Computed values

r²SCAN ΔSCF on r²SCAN+rVV10 geometries run on partially F-terminated AlN(0001) (three F to every four top Al atoms), surface Al atom (bonded to 3 N; 2.1 Å below the adsorbate-free surface's top heavy atom) beside intact adsorbed pyridine, adsorbate coverage of 1.00 per nm² (remark: its lab check passed, but had no case like this; the slab has an unscreened polarization field; the slab's own field lowers the top's lines by roughly 0.55 eV against the substrate's; its calibration, in a metal, may not carry over; a bond of the surface opens) finished: core-level Al 2p3/2 binding energy (from the vacuum level of the adsorbate-free surface, calibrated to one measured line) = 80.56 eV
PBEsol ΔSCF on r²SCAN+rVV10 geometries run on amorphous Al2O3 surface with F at an areal density of 7.2 atoms/nm², surface Al atom (bonded to 2 F and 2 O, and to F of the adsorbate; 1.0 Å below the adsorbate-free surface's top heavy atom) beside reacted F2 (split into 2 × F (on Al)), adsorbate coverage of 0.90 per nm² (remark: its lab check passed, but had no case like this; one small patch, and a learned potential made the glass; the surface is metastable, as it has a lower form; its calibration, in a metal, may not carry over; other products may be lower) finished: core-level Al 2p3/2 binding energy (from the vacuum level of the adsorbate-free surface, calibrated to one measured line) = 81.22 eV
r²SCAN ΔSCF on r²SCAN+rVV10 geometries run on bare Al(111), Al atom (in AlCl2; bonded to 2 Cl, and to 2 Al of the surface) of the adsorbed product of the step AlCl3 → AlCl2* + Cl*, coverage 0.91 per nm² (remark: its lab check passed, but had no case like this; the product may have lower forms) finished: core-level Al 2p3/2 binding energy (from the Fermi level, calibrated to one measured line) = 73.42 eV, core-level Al 2p3/2 binding-energy shift (relative to the substrate's own line) = 0.77 eV, initial-state part of the Al 2p3/2 shift (relative to the substrate's own line) = 0.62 eV, final-state (screening) part of the Al 2p3/2 shift (relative to the substrate's own line) = 0.15 eV